Simulation summary

Task: estimate the r2SCAN+rVV10 result for PaSe2BrCl (P-1, #2).
Answer: mean atoms-in-molecules (AIM) basin volume for Pa 19.7 Å3, mean atoms-in-molecules (AIM) basin volume for Se 31.5 Å3, mean atoms-in-molecules (AIM) basin volume for Br 35.8 Å3 and mean atoms-in-molecules (AIM) basin volume for Cl 29.9 Å3

Q: What does r2SCAN give for TiMoB3 (Cmcm, #63)?
A: The mean atoms-in-molecules (AIM) basin volume for Ti is 8.2 Å3, the mean atoms-in-molecules (AIM) basin volume for Mo is 12.8 Å3 and the mean atoms-in-molecules (AIM) basin volume for B is 8.4 Å3.